low-density non-crystalline InGaZnO4 (mass density 5.53 g/cm³), O atom (of a hydroxyl; neighbours Zn at 2.03 Å (which has 4 O), Zn at 2.05 Å (4 O), In at 2.47 Å (6 O); H at 0.968 Å; 0.97 Å from the defect) at interstitial H (charge +1; as a hydroxyl; nearest metals Zn at 2.5 Å, Zn at 2.5 Å, In at 2.8 Å, Zn at 3.4 Å and In at 3.5 Å), convolved with a 1 eV broadening function, energies calibrated on the observed peak of ZnO | r2SCAN with half a core hole (remark: not checked against measurements; a learned potential made the glass) | O K-edge XANES peak height (absolute cross section, peak 1 of 3): 1.33 Mb | O K-edge XANES peak height (absolute cross section, 2nd of 3 peaks): 1.18 Mb | σ_peak (O K-edge XAS, peak 3 of 3): 0.58 Mb